Computed values

InGaS₃(10-10) slab (space group R32), thickness t = 7.3 Å by DFT-PBEsol → surface energy γ 0.12 J m-2
Ag₃Pt(111) slab (space group Pm-3m), thickness t = 9.3 Å by DFT-PBE (remark: doubtful: it includes the strain energy of another functional's geometry) → surface energy γ 0.87 J m-2
Ge₃C(11-20) slab (space group P-6m2), thickness t = 7.3 Å by PET-OMat-S (machine-learned potential) → surface energy γ 0.01 J m-2
LiSc(100) slab (space group P4/nmm), thickness t = 6.4 Å by BLYP (remark: doubtful: it includes the strain energy of another functional's geometry) → surface energy γ 0.70 J m-2
CoAuGe₂(100) slab (space group Pmn2₁), thickness t = 3.6 Å by DFT-PBE → surface energy γ 0.81 J m-2
Ti(111) slab (space group Fm-3m), thickness t = 14.2 Å by DFT-PBE → surface energy γ 1.83 J m-2 [experiment: Ti (phase not stated): mean surface energy = 1.7 J/m² (high temperature, printed temperature unit doubtful)]
L10 NiFe (space group P4/mmm), (101) surface, 8.2 Å film by CHGNet 0.3.0 (machine-learned potential) → surface energy γ 1.09 J m-2
Cd2HgS2Se (space group Cm), (010) surface, 8.3 Å film by DFT-PBE (remark: doubtful: it includes the strain energy of another functional's geometry) → surface energy γ 0.30 J m-2
NiAl₃(11-20) slab (space group R-3m), thickness t = 4.3 Å by DFT-PBE → surface energy γ 1.30 J m-2
PdNiSi₂(010) slab (space group Pmmn), thickness t = 6.6 Å by DFT-PBEsol → surface energy γ 1.55 J m-2
CdZnS₂(11-20) slab (space group P3m1), thickness t = 5.9 Å by PET-OMAD-S (machine-learned potential) → surface energy γ 0.40 J m-2
NbVN₂(11-20) slab (space group P3m1), thickness t = 9.2 Å by DFT-PBEsol → surface energy γ 1.70 J m-2
Cu₂SnBi(11-20) slab (space group P-6m2), thickness t = 6.4 Å by DFT-PBEsol → surface energy γ 0.82 J m-2
InScN2 (space group P3m1), (11-20) surface, 3.5 Å film by PET-OMAD-S (machine-learned potential) → surface energy γ 1.38 J m-2
TaNbN₂(11-20) slab (space group P-6m2), thickness t = 5.9 Å by DFT-PBE (remark: doubtful: it includes the strain energy of another functional's geometry) → surface energy γ 2.83 J m-2
marcasite-type NiAs₂(010) slab, thickness t = 8.6 Å by DFT (LDA) (remark: doubtful: it includes the strain energy of another functional's geometry) → surface energy γ 1.26 J m-2
Ga₂Al₃Sb₅(010) slab (space group Cm), thickness t = 4.4 Å by PBE+D3(BJ) (remark: doubtful: it includes the strain energy of another functional's geometry) → surface energy γ 0.60 J m-2
Ru₂Ir(100) slab (space group Immm), thickness t = 9.5 Å by DFT (r2SCAN) → surface energy γ 3.18 J m-2
InSb-I(110) slab, thickness t = 11.5 Å by DFT-PBE (remark: doubtful: it includes the strain energy of another functional's geometry) → surface energy γ 0.35 J m-2
Ta₂O₅(010) slab (space group Pmmn), thickness t = 19.7 Å by MACE-MPA-0 (machine-learned potential) (remark: doubtful) → surface energy γ 0.69 J m-2
rock-salt PbS(001) slab, thickness t = 8.8 Å by DFT-PBE (remark: doubtful: it includes the strain energy of another functional's geometry) → surface energy γ 0.27 J m-2
In₃Al₂NAs₄(010) slab (space group R3m), thickness t = 8.1 Å by MS2 (remark: doubtful: it includes the strain energy of another functional's geometry) → surface energy γ 0.54 J m-2
IrCo2 (space group P-3m1), (11-20) surface, 5.3 Å film by DFT (r2SCAN) (remark: doubtful: it includes the strain energy of another functional's geometry) → surface energy γ 2.53 J m-2
TaNb3S8 (space group Cmmm), (100) surface, 12.7 Å film by PET-MAD-S 1.6 (machine-learned potential) → surface energy γ 0.37 J m-2
TaAs(110) slab (space group I4₁md), thickness t = 4.9 Å by PW91 (remark: doubtful: it includes the strain energy of another functional's geometry) → surface energy γ 1.41 J m-2
Ga₃AlN₄(010) slab (space group C2/m), thickness t = 6.0 Å by r2SCAN+D4 → surface energy γ 2.53 J m-2
WMo (space group Cmme), (010) surface, 8.9 Å film by EAM (force field) → surface energy γ 2.36 J m-2
CoGa₃(100) slab (space group P4₂/mnm), thickness t = 15.7 Å by MACE-MPA-0 (machine-learned potential) → surface energy γ 1.39 J m-2
Ga₃Al₂Sb₅(100) slab (space group I-4m2), thickness t = 6.6 Å by PBE+D3(BJ) (remark: doubtful: it includes the strain energy of another functional's geometry) → surface energy γ 0.74 J m-2
PtCu2 (space group I4/mmm), (001) surface, 19.6 Å film by DFT (LDA) (remark: doubtful: it includes the strain energy of another functional's geometry) → surface energy γ 2.12 J m-2
L12 AuPd3 (space group Pm-3m), (111) surface, 6.8 Å film by EAM (force field) → surface energy γ 1.35 J m-2
TiCuAl₂(110) slab (space group P4/mmm), thickness t = 4.0 Å by rev-vdW-DF2 (remark: doubtful: it includes the strain energy of another functional's geometry) → surface energy γ 1.56 J m-2